Calculated properties

Nb2Cu (space group I4/mcm, No. 140), (101) face, 7.6 Å thick film; HSE06 hybrid DFT (remark: doubtful: it includes the strain energy of another functional's geometry); surface energy: 2.3 J/m²